Calculated properties

PBEsol on r²SCAN geometries gives slip by 1/3[2-1-10] on (0001) in InP (indium phosphide) (P63mc) (shuffle set) (remark: not checked against measurements) an unstable SFE with both in-plane and out-of-plane relaxation of 831 mJ/m². DFT-r2SCAN gives a pair made of C at the O position and the H interstitial (C_O–H_i) in corundum (alumina) (charge 0, C1 symmetry, local vibrational mode: the 2nd highest of 2, a bend or wag of H across its bond to C) a fractional contribution of the defect's hydrogen atom to the kinetic energy of the mode of 0.94, a fractional contribution to the kinetic energy of the mode from one aluminum atom located 1.85 Å from the defect hydrogen of 0.03 and an angle between the c axis and the displacement of the defect H atom of 43 degrees. optB88-vdW//rev-vdW-DF2 gives the reaction SiH3CH3(g) → SiC(s) + 3 H2(g) (remark: not checked against measurements) a reaction energy without zero-point or thermal corrections of 0.03 eV, a ΔG_rxn (200 °C, each gas at 1 bar) of -1.17 eV, a ΔG_rxn (300 °C, each gas at 1 bar) of -1.35 eV and a ΔG_rxn (400 °C, each gas at 1 bar) of -1.53 eV. r²SCAN+rVV10 gives tricarbonyl(cycloheptatriene)molybdenum adsorbed on a full inhibitor layer of acetic acid (bound by AcOH + OH* → C2H3O2* + H2O; 3.4 per nm²) on a-SiO2 with an OH site density of 4.1 sites/nm² (slab cell with a surface area of 1.45 nm²) (remark: not checked against measurements; one patch of a glass that a learned potential made; the slab has a lower form) a molecular adsorption energy (negative if bound) of -0.75 eV.